First-principles data

We ran MACE-MPA-0 (machine-learned potential) on intermetallic ZrPd$_{2}$Ag (I4/mmm, No. 139) and found that its average volume per atom is 17.1 Å³/atom.